According to rev-vdW-DF2, CCH2CH2CO adsorbed on the Ru (0001) facet has a nearest-neighbour C_ads–Ru_surf distance of 2.00 Å, a nearest-neighbour O_ads–Ru_surf distance of 2.13 Å, a longest carbon-carbon bond length in the adsorbate of 1.53 Å, a d_C–H of the adsorbed species of 1.10 Å and a d_C–O of the adsorbed species of 1.27 Å.